According to optB88-vdW on rev-vdW-DF2 geometries, an ordered monolayer of the sulfonic acid C4H10O3S (R-SO3H → RSO3* + H*, R = butyl, H* on a surface anion) on unmodified WO3(001) in the monoclinic phase (3.69 × 10¹⁴ molecules/cm², 2 per cell) (remark: this kind of calculation missed its lab check; such changes were mostly too negative; protons moved, so the layer isn't quite the equation's product) has a change in work function on coating (the step in the vacuum level, with no band bending) of -1.01 eV.

According to binary-encounter-Bethe (BEB) theory on Hartree-Fock orbitals with an ωB97M-V threshold, gaseous WCp(CO)2 (name: dicarbonyl(cyclopentadienyl)tungsten) (remark: not checked against measurements; Hartree-Fock's electronic state may differ from DFT's; a ground state's spin is unsure) has a total electron-impact ionization cross section at 50 eV of 19.1 Å², a total electron-impact ionization cross section at 70 eV of 20.5 Å², a total electron-impact ionization cross section at 100 eV of 20.2 Å², a total electron-impact ionization cross section at 200 eV of 16.4 Å², a total electron-impact ionization cross section at 500 eV of 9.81 Å² and a total electron-impact ionization cross section at 1000 eV of 6.00 Å².

According to PBE0-D3(BJ), the gas-phase reaction Mo(EtCp)2H2 + H2 → Mo(EtCp)H3 + EtCpH (remark: not checked against measurements; a ground state's spin is unsure) has a reaction enthalpy at 298 K of 317.0 kJ/mol and a reaction entropy at 298 K and 1 bar of 124 J/(mol K).

According to optB88-vdW//rev-vdW-DF2, the formation of Al(N(CH3)2)2* and Me-amd* from Al(N(CH3)2)2(Me-amd)* on an IrAl(110) slab terminated by aluminum and iridium (Me-amd: N,N'-dimethylacetamidinate) (remark: this method puts whole depositions too far uphill) has a reaction energy (each species adsorbed separately) of -0.15 eV.

According to transition-state theory on HSE06-D3(BJ)//r2SCAN+rVV10, the reaction O-H* + Ru(tmm)(CO)3 → O-Ru(CO)3(tmm·H)* (Ru(tmm)(CO)3 = tricarbonyl(trimethylenemethane)ruthenium) at a full inhibitor layer of butanal (bound by butanal + H* → C4H9O*; 3.0 per nm²), less one molecule per cell, on hydroxylated monoclinic ZrO2(-111), with 4.5 bridging OH per nm² (1.33 nm² cell, gas at 10 Pa) (remark: not checked against measurements; from a constrained structure, not a true saddle; the product can fall back, so it assumes a further step that takes 1 s; the true top may be higher; with estimated vibrations) has a log10 of the net rate per site in s⁻¹, ignoring competing reactions (150 °C) of -7.0, a log10 of the net rate per site in s⁻¹, ignoring competing reactions (250 °C) of -8.2 and a log10 of the net rate per site in s⁻¹, ignoring competing reactions (350 °C) of -9.0.

According to r2SCAN, an In atom (bonded to 6 O; 3.97 Å from the defect) at an O vacancy holding one H (charge -1; as H on metal; the missing O was bonded to 2 In and 2 Ga; nearest metals Ga at 1.8 Å, Ga at 2.3 Å, In at 2.5 Å, Zn at 3.4 Å and In at 3.5 Å) in amorphous InGaZnO4 (cooled at 270 K/ps) (remark: such values missed their lab check, which had only other elements; a learned potential made the glass; the structure isn't a minimum in HSE06; it may ionize in a larger cell; metals trap two of the electrons, and in HSE06 such forms are almost never as stable as charge +1; includes a lasting rearrangement of the glass) has a quadrupole coupling C_Q of ¹¹⁵In of 239 MHz and a field-gradient asymmetry η of 0.45.

According to ωB97M-V//ωB97X-D3(BJ), gaseous InMe(Me-amd) (name: (N,N'-dimethylacetamidinato)(methyl)indium) (remark: not checked against measurements) has a vertical ionization energy of 6.48 eV, an adiabatic ionization energy of 5.38 eV, a vertical electron affinity of 0.63 eV, an adiabatic electron affinity of 1.21 eV and an anion vertical detachment energy of 1.57 eV.

At the harmonic transition-state theory on rev-vdW-DF2 level, the elementary step CHNCH* → HCN* + CH* on CoAl(110) with mixed Al/Co termination (remark: this method missed its lab check on barriers) shows a log10 of the forward rate constant in s⁻¹ (200 °C) of 8.8, a log10 of the forward rate constant in s⁻¹ (300 °C) of 9.7, a log10 of the forward rate constant in s⁻¹ (400 °C) of 10.3 and a log10 of the backward rate constant in s⁻¹ (300 °C, per site at unit coverages) of -2.8.

According to ωB97M-V//ωB97X-D3(BJ), gaseous ReCl2 (name: rhenium dichloride) has a change in the cation's energy on relaxing from the neutral's geometry of -0.63 eV and a change in the anion's energy on relaxing from the neutral's geometry of -0.02 eV.

At the rev-vdW-DF2 on r2SCAN+rVV10 geometries level, one Ar atom in BSG oxide with a 4:15 B-to-Si atomic ratio (simulation cell Si30B8O72) (remark: not checked against measurements; the glass is a bond-switching model) shows a barrier to permeation (highest point of the easiest path through the glass, relative to the free gas, median over 5 cells) of 1.04 eV and a barrier to diffusion (highest point of the easiest path through the glass, relative to the lowest site, median over 5 cells) of 1.29 eV.

At the ωB97M-V//ωB97X-D3(BJ) level, the FeOBr + Br⁺ + 2e⁻ channel in the electron ionization of gas-phase FeOBr2 (remark: not checked against measurements; the double hybrid and the other functionals disagree) shows a thermochemical threshold energy at 0 K of 13.24 eV.

According to r2SCAN+rVV10, the m-HfO2(001) surface (P21/c phase) (with water at a chemical potential of -1.0 eV from a free molecule's energy at 0 K, lowest termination found) (remark: not checked against measurements) has a water coverage of 7.6 H2O per nm².

At the a collision-limit estimate on CCSD(T)//PBE0-D3(BJ) level, the gas-phase reaction TiCl3(OiPr) → TiCl2(OiPr) + Cl (remark: not checked against measurements) shows a log10 of an upper bound on the high-pressure rate constant in s⁻¹ (200 °C) of -25.7, a log10 of an upper bound on the high-pressure rate constant in s⁻¹ (300 °C) of -18.2 and a log10 of an upper bound on the high-pressure rate constant in s⁻¹ (400 °C) of -12.9.

At the PBEsol level, the step along [011] on the (100) surface of TiN (space group Fm-3m) (unreconstructed, one layer high, from the vicinal (3 -1 1) surface with terraces 4.5 Å wide, lowest-energy edge termination in PBEsol at midway chemical potentials, whose least coordinated atom is N with 3 neighbours, with 0.5 more N atoms per period than the crystal and its terraces would have) (remark: such dipoles came out smaller than the few measured ones) shows a step dipole moment per period (positive if it lowers the work function) of -0.598 D.

At the r2SCAN+rVV10 level, a free-standing (10-10) film of 3 cation layers cut from hexagonal (P-3m1) La2O3 (indexed on a 3.9 × 3.9 × 6.1 Å cell, bare) (remark: the same calculation in HSE06 missed its lab check; the k-mesh can miss a band edge) shows an ionisation energy (from the bulk band edge, mean of both faces) of 5.49 eV.

According to ωB97X-D3(BJ), the gas-phase oxidative addition Rh(hfac)(CO)2 + H2 → RhH2(hfac)(CO)2 (hfac: hexafluoroacetylacetonate) has a H-H distance (broken bond, in the product) of 2.02 Å, a H-H Mayer bond order (broken bond, in the product) of 0.02, a Rh-H distance (shorter new bond in the product) of 1.53 Å, a Rh-H Mayer bond order (shorter new bond in the product) of 0.90, a Rh-H distance (longer new bond in the product) of 1.55 Å and a Rh-H Mayer bond order (longer new bond in the product) of 0.89.

At the scalar-relativistic r2SCAN level, an isolated pair of neutral P and Zr atoms (lowest electronic state found, relative to the separate atoms) (remark: not checked against measurements; r2SCAN's free Zr atom has a configuration that isn't the lowest in CCSD(T)) shows an interaction energy (0.9 Å apart) of 174.5 eV, an interaction energy (1 Å apart) of 113.5 eV, an interaction energy (1.1 Å apart) of 72.38 eV, an interaction energy (1.2 Å apart) of 46.06 eV, an interaction energy (1.3 Å apart) of 29.43 eV and an interaction energy (1.4 Å apart) of 18.28 eV.

According to PBEsol + Kubo-Greenwood, a-Ni3Si (quenched from the liquid, stationary atoms) (remark: the same calculation in r2SCAN missed its lab check on glasses; one sample is partly crystalline; a learned potential made the glass) has a residual resistivity of 89.6 μΩ cm.

At the a mean-field microkinetic model on rev-vdW-DF2 (worse than guessing on published processes) level, thermal ALD of Mo on Mo(110) using CpMo(CO)2(η3-C3H5) followed by H2O (doses: 10 Pa for 2 s then 100 Pa for 10 s, with 5 s purges) (remark: this model missed its lab check; the precursor already loosens a ligand as it lands; the model has no sink for the precursor's carbon, so any that stays limits growth; saturation is unsure, as dense layers rebuild the surface; no growth of Mo, with solid C favoured; that may be false, as this functional puts deposition too far uphill) shows a net Mo growth per cycle (100 °C) of 0.00 atoms/nm², a net Mo growth per cycle (200 °C) of 0.00 atoms/nm² and a net Mo growth per cycle (300 °C) of 0.00 atoms/nm².

According to r2SCAN, missing O atom with F added, near the boundary of amorphous SiO2 on amorphous InGaZnO4 (model 2) (6.4 angstroms inside the InGaZnO4 (amorphous) from interface 2) (remark: one site in one model; includes a wider rearrangement of the stack; a lower structure may be missing; not checked against measurements) has a binding energy (positive if bound) relative to a free F atom (Fermi level at the VBM of amorphous InGaZnO4) of 3.11 eV, a binding energy (positive if bound) relative to a free F atom (Fermi level at mid-gap of amorphous InGaZnO4) of 3.86 eV and a binding energy (positive if bound) relative to a free F atom (Fermi level at the CBM of amorphous InGaZnO4) of 4.62 eV.

According to r2SCAN, the B-B pair (BSi–BSi) in β-Si3N4 (energetically preferred configuration in each charge state) (remark: the supercell may bias an open shell's anisotropy; not checked against measurements) has a lowest principal value of the elastic dipole (positive if it expands the crystal) (charge -1, Fermi level at the valence band top) of -25.2 eV, a middle principal value of the elastic dipole (positive if it expands the crystal) (charge -1, Fermi level at the valence band top) of -19.7 eV and a highest principal value of the elastic dipole (positive if it expands the crystal) (charge -1, Fermi level at the valence band top) of -18.2 eV.

According to r2SCAN, an interstitial N2 molecule in amorphous In-Ga-Zn oxide (In:Ga:Zn = 2:2:1) (at a site beside a void where it rests at charge 0 as an N2 molecule, with N bonded to no metal, and N bonded to no metal, Fermi level at the conduction band minimum, against N2 gas) (remark: a learned potential made the glass; not checked against measurements; without dispersion; one site in one model) has a formation energy (charge 0) of 1.00 eV.

At the B2GP-PLYP-D3(BJ)//ωB97X-D3(BJ) level, the gas-phase dissociation NbEtCl4 → NbEtCl3 + Cl (remark: not checked against measurements) shows a bond dissociation energy at 0 K of 3.29 eV.

According to HSE06-D3//r2SCAN+rVV10, Ta(NMe2)5 adsorbed on Si(100)-(2×1), with one NH2 and one H on each dimer, and every NH2 on the same side of the row (not dissociated, surface concentration 0.85E14 cm-2) (remark: not checked against measurements) has an adsorption energy (negative if bound) of -0.77 eV.

At the rev-vdW-DF2 level, SiCl4(ads) on IrSi(011) (b < a < c setting) with outermost Si layer shows a zero-point energy change on adsorption of 0.02 eV, a net Bader charge on the adsorbate of -0.04 e, a work function change on adsorption (one adsorbate per 1.57 nm²) of -0.10 eV and a highest harmonic wavenumber of the adsorbate of 590 cm-1.

According to LAK on r2SCAN geometries, a Zn atom (bonded to 4 O at 1.88 to 1.99 Å) in non-crystalline In–Ga–Zn oxide with [In]:[Ga]:[Zn] = 4:2:3 (defect-free, melt-quenched sample 4) (remark: such values missed their lab check; a learned potential made the glass) has a quadrupole coupling C_Q of ⁶⁷Zn of -23.4 MHz.

At the r2SCAN level, the coherent interface of Al(111) with Ti-terminated TiN(111) (lattices matched 1:1 by surface cells, in-plane rotation 0°, TiN lattice strained to fit by -5.6% and -5.6%) (remark: an idealized interface; the partner is strained, as a thick film wouldn't be) shows a shortest Al-N distance across the interface of 3.83 Å and a shortest Al-Ti distance across the interface of 2.79 Å.

According to rev-vdW-DF2, As in place of one Ti atom 1.8 Å below the Si-terminated C54-TiSi2(111) surface (axes a < b < c, As relaxes off the site) (remark: this method missed its lab check on pure metals; the clean surface is partly reconstructed; metastable, as the impurity lies lower away from the site) has a substitution energy (As taken from gaseous AsH3 minus 3/2 H2, Ti returned to solid Ti) of 2.18 eV and a segregation energy (from the like site 4.7 Å deep, negative if this site is favored) of -1.23 eV.

At the scalar-relativistic CCSD(T) level, the beryllium–xenon neutral-atom pair in isolation (b = 0 trajectory on the lowest electronic state found, as a function of relative translational energy) (remark: not checked against measurements) shows a distance of closest approach (at 1 eV) of 2.423 Å, a distance of closest approach (at 3 eV) of 1.937 Å, a distance of closest approach (at 10 eV) of 1.526 Å, a distance of closest approach (at 30 eV) of 1.204 Å, a distance of closest approach (at 100 eV) of 0.859 Å and a distance of closest approach (at 300 eV) of 0.605 Å.

At the PBEsol level, anatase TiO2 with 1 Ca for Ti and 2 Ta for Ti in 16 formula units (lowest arrangement found, stress-free, space group P1) (remark: not checked against measurements) shows a lowest zone-center optical phonon (48-atom cell, no LO-TO splitting) of 52 cm-1 and a highest zone-center optical phonon (48-atom cell, no LO-TO splitting) of 921 cm-1.

According to scalar-relativistic r2SCAN, an isolated pair of neutral Y and Ru atoms (lowest electronic state found) has a highest occupied orbital energy (1.3 Å apart) of -2.80 eV, a highest occupied orbital energy (1.4 Å apart) of -2.88 eV, a highest occupied orbital energy (1.5 Å apart) of -3.00 eV, a highest occupied orbital energy (1.6 Å apart) of -3.15 eV, a highest occupied orbital energy (1.8 Å apart) of -3.50 eV and a highest occupied orbital energy (2 Å apart) of -3.93 eV.

At the r2SCAN+rVV10 level, Al-doped, O-deficient Pca2_1 Hf0.5Zr0.5O2 with Al on 6.25% of cation sites and O vacancies on 1.56% (charge-compensating) plus 1.56% (uncompensated) of the O sites (stress-free, Hf15Zr15Al2O62 SQS supercell, one configuration) shows a mean Born effective charge of Al of 3.37 e, a mean Born effective charge of Hf of 5.17 e, a mean Born effective charge of Zr of 5.19 e and a mean Born effective charge of O of -2.62 e.